| crystal | system | functional | remark | result |
|---|---|---|---|---|
| CH3C(C)C(CH)CH2 on Ru(10-15) | - | r2SCAN+rVV10//rev-vdW-DF2 | the same calculation in rev-vdW-DF2 missed its lab check | reaction energy of formation from gaseous CH4 and gaseous H2 4.90 eV |
| CH adsorbed on I-precovered Ir(111) with 5.8 I atoms per nm² | lateral cell area: 1.03 nm² | rev-vdW-DF2 | this method missed its lab check on clean surfaces | reaction energy of formation from gaseous CH4 and gaseous H2 0.92 eV; adsorption energy difference from the bare surface (positive if weaker) 0.51 eV |
| O2 as a molecular interstitial in a low-density model of amorphous InGaZnO4 at 4.75 g/cm³ | vs. gas-phase O2, Fermi level set to the CB edge, site by a void, relaxed structure for q = 0: triplet O2, zero metal coordination on each O | DD-PBE0 | a learned potential made the glass; not checked against measurements, and a related check on crystals missed; without dispersion; one site in one model; includes a lasting rearrangement of the glass | E_f (q = -2) -1.45 eV |
| B adatom on the Mo(321) surface with an initial B areal density of 23.4 nm⁻² | lateral cell area: 1.11 nm² | RPBE//rev-vdW-DF2 | the same calculation in rev-vdW-DF2 missed its lab check on clean surfaces; the layer has a lower arrangement that the search missed | reaction energy of formation from gaseous BH3 and gaseous H2 -0.63 eV; adsorption energy difference from the bare surface (positive if weaker) 0.48 eV |
| surface-bound Rh(CH3NC(CH3)NCH2) on rhodium (111) | - | RPBE//rev-vdW-DF2 | the same calculation in rev-vdW-DF2 missed its lab check | formation energy (reference phases: Rh(s), CH4(g), NH3(g), H2(g)) 6.97 eV |
| nitrogen incorporated in place of oxygen in an amorphous Ga-Zn-O network (Ga-to-Zn ratio of 1 to 2) | O site originally coordinated by two Ga (1.83, 1.85 Å) and one Zn (1.99 Å), Fermi level at the CBM, referenced to ½N2 and ½O2 | HSE06 (relaxed in HSE06) | a learned potential made the glass; not checked against measurements, and a related check on crystals missed; one site in one model | E_f (q = +1) 6.32 eV; E_f (q = 0) 4.73 eV; E_f (q = -1) 3.22 eV |